[band alignment in G0W0 (on r2SCAN's bands)] Ba3TeS2(01-12) in No. 164: G0W0 ionization potential = 5.17 eV, EA (G0W0, most stable surface) = 2.15 eV
[DFT-r2SCAN] VRu3 in No. 164 (remark: the magnetic order is undecided): magnetization M = 0.00 Bohr magnetons per atom
[DFT-r2SCAN] CaMg2SbI3 in No. 164: formation energy from the elements = -1.22 eV per atom
[DFT-r2SCAN] Sr7Bi2Sn23O32 in No. 1: bulk elastic modulus = 32 GPa